DFT results

(101)-oriented MnIrAl2 surface (P4/mmm)
functional: DFT (r2SCAN)
surface energy per unit area: 2.0 J m-2

Ti3InO (Pm-3m), (111) surface
functional: DFT (r2SCAN)
surface energy per unit area: 1.4 J m-2

(131)-oriented TaNb2Mo2 surface (Cmcm)
functional: DFT (r2SCAN)
surface energy per unit area: 2.9 J m-2

(100)-oriented BeHgSi2P4 surface (I-4)
functional: DFT (r2SCAN)
surface energy per unit area: 0.8 J m-2

SrMg5Ge2 (Immm), (103) surface
functional: DFT (r2SCAN)
surface energy per unit area: 0.7 J m-2

(210)-oriented TlPaO3 surface (Pm-3m)
functional: DFT (r2SCAN)
surface energy per unit area: 0.9 J m-2

(110)-oriented MnRhGe surface (Ima2)
functional: DFT (r2SCAN)
surface energy per unit area: 1.6 J m-2

(211)-oriented ScZr2Sb surface (P42/mmc)
functional: DFT (r2SCAN)
surface energy per unit area: 1.2 J m-2

(10-11)-oriented Zr2RuGa3 surface (P63/mmc)
functional: r2SCAN+rVV10
surface energy per unit area: 2.0 J m-2

(01-12)-oriented Lu3ScS6 surface (R3)
functional: DFT (r2SCAN)
surface energy per unit area: 0.7 J m-2

NiRhAl2 (P4/mmm), (103) surface, no spin
functional: DFT (r2SCAN)
surface energy per unit area: 2.1 J m-2

Ta4W2Mo3 (I4/mmm), (112) surface
functional: DFT (r2SCAN)
surface energy per unit area: 3.2 J m-2